LAK on r²SCAN geometries predicts that an O atom (bonded to 4 In at 2.09 to 2.45 Å) in amorphous InGaZnO4 of low density (5.53 g/cm³) (defect-free, quenched sample 2) (remark: such values missed their lab check; a learned potential made the glass) has a ¹⁷O quadrupole coupling constant (C_Q) of -2.81 MHz.

LAK on r²SCAN geometries gives an O atom (bonded to 4 In at 2.11 to 2.40 Å) in amorphous In-Ga-Zn oxide (In:Ga:Zn = 4:1:1) (defect-free, quenched sample 3) (remark: such values missed their lab check; a learned potential made the glass) a ¹⁷O quadrupole coupling constant (C_Q) of 2.72 MHz.